With r2SCAN ΔSCF on HSE06 geometries, we obtain for an O atom (bonded to 2 Si at 1.62 to 1.63 Å with an angle of 133°; 1.6 Å into the amorphous SiO2 from the SiO2/HfO2 interface nearest the channel's upper face) in a stack of HfO₂/N-incorporated SiO₂ on (001) silicon (remark: atoms' shifts narrowly missed their lab check; one small model of the interface) an O 1s photoelectron peak shift in binding energy, zeroed at the mean line within the amorphous SiO₂ film on the channel's upper side of 0.04 eV.
Calculations on an O atom (neighbours Ga at 1.91 Å (which has 4 O), Zn at 2.03 Å (4 O), In at 2.11 Å (4 O), In at 2.22 Å (5 O); 2.43 Å from the defect) at an O vacancy (charge +2; the missing O was bonded to 2 In, 1 Ga and 1 Zn; nearest metals In at 2.0 Å, Zn at 2.3 Å, Ga at 2.3 Å, In at 2.7 Å and In at 3.4 Å) in amorphous In-Ga-Zn-O (In:Ga:Zn = 4:2:3) with r2SCAN ΔSCF (remark: not checked against measurements; a learned potential made the glass; the structure isn't a minimum in HSE06; without the cell's charged background, about 0.2 eV higher per unit of positive charge) yield a XPS chemical shift ΔE_b of the O 1s level relative to its mean in the defect-free film of 0.76 eV.
Calculations on an O atom (of a hydroxyl; neighbours Ga at 1.92 Å (which has 4 O), Zn at 2.16 Å (5 O); H at 0.975 Å; 0.97 Å from the defect) at interstitial H (charge +1; as a hydroxyl; nearest metals Ga at 2.3 Å, Zn at 2.4 Å, Zn at 2.6 Å, In at 2.8 Å and In at 2.8 Å) in amorphous InGaZnO₄ (a-InGaZnO₄) with LAK ΔSCF on r2SCAN geometries (remark: a learned potential made the glass; includes a lasting rearrangement of the glass; without the cell's charged background, about 0.2 eV higher per unit of positive charge) yield a XPS chemical shift ΔE_b of the O 1s level relative to its mean in the defect-free film of 1.24 eV.
With r2SCAN ΔSCF on HSE06 geometries, we obtain for an O atom (bonded to 1 Si at 1.60 Å and 1 Zr at 2.06 Å with an angle of 103°; 2.6 Å from the defect's centre; 0.9 Å into the amorphous SiO2 from the interface) at interstitial H (charge -1; 1.1 Å into the orthorhombic Hf0.5Zr0.5O2 from the interface) in a stack of orthorhombic Hf₀.₅Zr₀.₅O₂(100) film on an amorphous SiO₂ substrate (remark: atoms' shifts narrowly missed their lab check; one small model of the interface; the alloy is an ordered stand-in; includes this model's interface dipole) a core-level O 1s binding-energy shift (relative to the mean line inside the orthorhombic Hf0.5Zr0.5O2 without the defect) of -0.62 eV.
With HSE06 ΔSCF, we obtain for an O atom (bonded to 4 Hf at 2.13 to 2.26 Å; 3.3 Å from the defect's centre; 5.1 Å into the monoclinic HfO2 from the interface) at interstitial H (charge +1; 4.8 Å into the monoclinic HfO2 from the interface) in a stack of amorphous SiO₂ with a monoclinic HfO₂(001) overlayer (remark: atoms' shifts narrowly missed their lab check; one small model of the interface) an O 1s BE shift vs. the same atom without the defect of 0.19 eV.
Calculations on an O atom (bonded to C) of intact adsorbed Mo(CO)6 on hydroxylated monoclinic HfO2(-111), with 2.3 terminal OH and 2.3 bridging OH per nm² (coverage 0.76 per nm²) with r2SCAN ΔSCF on r2SCAN+rVV10 geometries (remark: not checked against measurements; a bond of the surface opens) yield a core-level O 1s binding-energy shift (relative to O bonded to C in gaseous hexacarbonylmolybdenum) of -1.79 eV, an initial-state part of the O 1s shift (relative to O bonded to C in gaseous hexacarbonylmolybdenum) of -0.72 eV and a final-state (screening) part of the O 1s shift (relative to O bonded to C in gaseous hexacarbonylmolybdenum) of -1.07 eV.
Calculations on interstitial O next to interstitial O in alpha-quartz SiO2 (P3221) (charge -2, atom: O with 1 O at 1.48 Å and 1 Si at 1.76 Å, part of the defect) with PBEsol ΔSCF on r2SCAN geometries (remark: such values missed their lab check) yield an O 1s core-level shift relative to the perfect crystal of -2.98 eV.
Calculations on an O atom (bonded to 3 Hf at 2.10 to 2.21 Å; 5.5 Å into the amorphous HfO2 from the interface) in a stack of HfO₂/InP(001) stack (In-terminated substrate) with HSE06 ΔSCF (remark: atoms' shifts narrowly missed their lab check; one small model of the interface) yield an O 1s CLS vs. mean BE inside a-HfO₂ of -0.28 eV.
With PBEsol ΔSCF on HSE06 geometries, we obtain for an O atom (bonded to 2 Si at 1.62 to 1.67 Å with an angle of 119°; 1.4 Å from the defect's centre; 1.3 Å into the Si from the interface) at a regular Si-Si bond with added H and NH2 (charge 0; 0.4 Å into the Si from the interface) in a stack of SiO₂/Si(001) stack (structure 2) (remark: atoms' shifts narrowly missed their lab check; one small model of the interface) an O 1s BE shift vs. the same atom without the defect of -0.16 eV, an initial-state part of the defect-induced O 1s BE shift (same atom, with vs. without the defect) of -0.24 eV and an O 1s chemical shift due to final-state effects, relative to the same atom in the defect-free system of 0.08 eV.
Calculations on an O atom (neighbours Ga at 1.92 Å (which has 5 O), In at 2.05 Å (5 O), In at 2.16 Å (6 O); 2.69 Å from the defect) at interstitial H (charge -1; as H on metal; nearest metals Zn at 1.5 Å, Ga at 2.1 Å, In at 2.6 Å, In at 3.2 Å and Ga at 3.5 Å) in amorphous In-Ga-Zn-O (In:Ga:Zn = 2:1:1) with HSE06 ΔSCF on r2SCAN geometries (remark: not checked against measurements; a learned potential made the glass; usually not the lowest form at this charge; without the cell's charged background, about 0.2 eV higher per unit of positive charge) yield a XPS chemical shift ΔE_b of the O 1s level relative to its mean in the defect-free film of -0.38 eV.
Calculations on an O atom (in CHO2; bonded to C; accepting an H bond from O) of reacted HCOOH (split into CHO2 (on Al) and H (on O)) on clean (0001) face of Al₂O₃ in the alpha phase (adsorbate coverage of 0.73 per nm²) with HSE06 ΔSCF on r2SCAN+rVV10 geometries (remark: not checked against measurements; other products may be lower) yield a chemical shift ΔE_b of the oxygen 1s binding energy relative to oxygen bonded to carbon in HCOOH vapour of -2.09 eV.
Calculations on an O atom (bonded to 3 Al at 1.72 to 1.82 Å; 2.4 Å from the defect's centre; 2.6 Å into the amorphous Al2O3 from the interface) at an O dangling bond (backed by one Al) (charge -1; 1.3 Å into the amorphous Al2O3 from the interface) in a stack of 1L MoS₂ covered by amorphous Al₂O₃ with HSE06 ΔSCF on HSE06+D3(BJ) geometries (remark: atoms' shifts narrowly missed their lab check; one small model of the interface) yield an O 1s BE shift vs. the same atom without the defect of -1.70 eV.
Calculations on a C_O-Hᵢ pair in bixbyite diindium trioxide (charge +1, atom: O with 1 C at 1.50 Å and 2 In at 2.19 to 2.21 Å, 1.5 Å from the defect) with HSE06 ΔSCF on r2SCAN geometries (remark: such values missed their lab check) yield an O 1s core-level shift relative to the perfect crystal of 1.29 eV.
With LAK ΔSCF on r2SCAN geometries, we obtain for an O atom (bonded to 4 Zr at 2.06 to 2.53 Å; 4.1 Å into the amorphous ZrO2 from the electrode's outer plane) in a stack of a-ZrO₂ between two TiN(001) contacts (5.2 extra O/nm²) (remark: atoms' shifts narrowly missed their lab check; one small model of the interface; the shift's zero is unsure by a few tenths of an eV) an oxygen 1s binding energy minus its average over the amorphous ZrO₂ region 3 to 5.5 Å away from the metal of 0.20 eV.
With LAK ΔSCF on r2SCAN geometries, we obtain for an O atom (of a hydroxyl; neighbours Zn at 2.05 Å (which has 5 O), In at 2.24 Å (6 O), Zn at 2.24 Å (4 O); H at 0.972 Å; 0.97 Å from the defect) at interstitial H (charge -1; as a hydroxyl; nearest metals Zn at 2.5 Å, In at 2.6 Å, Zn at 2.6 Å, Zn at 2.9 Å and Zn at 3.0 Å) in amorphous In-Ga-Zn oxide (In:Ga:Zn = 1:1:2) (remark: a learned potential made the glass; it may ionize in a larger cell; metals trap two of the electrons, and in HSE06 such forms are almost never as stable as charge +1; includes a lasting rearrangement of the glass; without the cell's charged background, about 0.2 eV higher per unit of positive charge) a XPS chemical shift ΔE_b of the O 1s level relative to its mean in the defect-free film of 1.08 eV.
Calculations on an O atom (neighbours Zn at 1.96 Å (which has 4 O), Zn at 1.98 Å (4 O), In at 2.16 Å (5 O), In at 2.28 Å (6 O)) in amorphous In-Ga-Zn-O (In:Ga:Zn = 5:1:3) (defect-free quenched configuration #3) with LAK ΔSCF on r2SCAN geometries (remark: not checked against measurements; a learned potential made the glass) yield a XPS chemical shift ΔE_b of the O 1s level relative to its mean in the defect-free film of 0.28 eV.